Calculated properties

## (101) surface of α-cristobalite SiO2 with 4.9 Q³ silanols/nm², band of the skeletal bend at W bonded to five F and O (mixed with the torsion of OH bonded to Si; one mode per cell) at the reacting site after the step O-SiMe3* + WF6 → O-WF5* + SiMe3F (earlier: SiMe3(NMe2) binds at O-H and loses NMe2 as HNMe2), simulation cell of 1.6 nm²
r²SCAN+rVV10 results
remark: such values missed their lab check in r2SCAN+rVV10; the product may have lower forms; less sure, as it couples to atoms that were held
band position (harmonic approximation): 307 cm⁻¹

## zinc-blende InP (F-43m), B on In's site next to interstitial H, charge -1, C3v symmetry, local vibrational mode: the 3rd highest of 7 found about its light atoms, 2-fold degenerate
RPBE at r²SCAN's lattice results
remark: the defect has a further local mode, which wasn't calculated
harmonic frequency calculated in the 64-atom host supercell with one k-point: 557 cm⁻¹